We ran r2SCAN meta-GGA on a substitutional N impurity at the O site (NO) in ZnO (F-43m, no. 216) (N doping level: 3.7%) and found that its cell length a is 4.563 angstrom, its ⟨dNN⟩ (dopant site, 4-fold coordination) is 1.935 angstrom and its ΔV_atom/V_atom is -0.051 %.
When a (001)-oriented surface of tetragonal GeO2 (slab thickness = 7.2 Å) is calculated with r2SCAN meta-GGA, the surface energy is 2.45 J/m2.